| Compound | Symmetry | Case | Functional | Remark | Result |
|---|---|---|---|---|---|
| HfO2 | Pca21 | vacancy of Hf next to interstitial H, charge -3, C1 symmetry, local vibrational mode: the 2nd highest of 2, a bend or wag of H across its bond to O | r2SCAN meta-GGA | - | ¹⁶O → ¹⁸O isotope shift of the harmonic frequency for an O atom 0.97 Å from the defect H atom -5.9 cm⁻¹ |
| wurtzite GaN | #186 | H interstitial defect next to an Al-for-Ga substitution, charge -1, Cs symmetry, local vibrational mode: the highest of 6 | r2SCAN meta-GGA | - | Δω_harm (H→D at the defect) -435.1 cm⁻¹; H/D wavenumber ratio in the harmonic approximation on deuteration of the defect 1.388 |
| α-Al2O3 | R-3c | C on Al's site, charge +3, C1 but nearly C3 symmetry, local vibrational mode: the highest of 3 | r2SCAN meta-GGA | its lab check passed, but had no case like this | ¹²C→¹³C isotope shift of the harmonic frequency for the defect's C atom -40.9 cm⁻¹ |
| 4H-SiC | P63mc | N on C's site next to P on C's site, 4H polytype, charge 0, Cs symmetry, local vibrational mode: the only one, in a phonon gap | r2SCAN meta-GGA | its lab check passed, but had no case like this | harmonic ¹⁴N → ¹⁵N isotope shift for the defect N atom -12.2 cm⁻¹ |
| diamond cubic Si | #227 | H interstitial defect next to a C interstitial defect, charge 0, C1 symmetry, local vibrational mode: the 3rd highest of 7, a bend or wag of H across its bond to C | r2SCAN meta-GGA | - | ¹²C→¹³C isotope shift of the harmonic frequency for the defect's C atom -2.7 cm⁻¹ |
| cubic GaAs | - | H interstitial defect next to a Si-for-Ga substitution, charge 0, C3v symmetry, local vibrational mode: the 2nd highest of 3, a bend or wag of H across its bond to Si, 2-fold degenerate | r2SCAN meta-GGA | - | Δω_harm (H→D at the defect) -256.8 cm⁻¹; H/D wavenumber ratio in the harmonic approximation on deuteration of the defect 1.404 |
| beta-Si3N4 | P63/m | Ti on Si's site next to interstitial H, charge 0, Cs symmetry, local vibrational mode: the highest of 3, mainly a stretch of N-H | r2SCAN meta-GGA | - | Δω_harm (H→D at the defect) -894.7 cm⁻¹; H/D wavenumber ratio in the harmonic approximation on deuteration of the defect 1.371; harmonic wavenumber shift Δν for ¹⁵N-for-¹⁴N substitution at one nitrogen atom 1.03 Å from the defect's hydrogen -6.8 cm⁻¹ |
| α-quartz SiO2 | - | F-for-O substitution next to a C-for-Si substitution, charge -1, C1 symmetry, local vibrational mode: the 2nd highest of 3, in a phonon gap | r2SCAN meta-GGA | its lab check passed, but had no case like this | ¹²C→¹³C isotope shift of the harmonic frequency for the defect's C atom -5.5 cm⁻¹ |
| bixbyite In2O3 | Ia-3 | C on O's site, charge +2, C1 symmetry, local vibrational mode: the 2nd highest of 3, mainly a stretch of O-C | r2SCAN meta-GGA | its lab check passed, but had no case like this | ¹²C→¹³C isotope shift of the harmonic frequency for the defect's C atom -30.2 cm⁻¹; ¹⁶O → ¹⁸O isotope shift of the harmonic frequency for an O atom 1.30 Å from the defect C atom -26.4 cm⁻¹ |
| monoclinic Ga2O3 | - | H interstitial defect next to an In-for-Ga substitution, charge +1, at a 6-fold site of Ga, C1 symmetry, local vibrational mode: the 3rd highest of 3, a bend or wag of H across its bond to O | r2SCAN meta-GGA | may lie within the host's longitudinal optical band | ¹⁶O → ¹⁸O isotope shift of the harmonic frequency for an O atom 1.00 Å from the defect H atom -5.0 cm⁻¹ |
| sinoite (Si2N2O) | - | H interstitial defect next to a F-for-O substitution, charge -2, C1 symmetry, local vibrational mode: the only one, mainly a stretch of Si-H | r2SCAN meta-GGA | the structure may be metastable in r2SCAN | Δω_harm (H→D at the defect) -505.3 cm⁻¹; H/D wavenumber ratio in the harmonic approximation on deuteration of the defect 1.393 |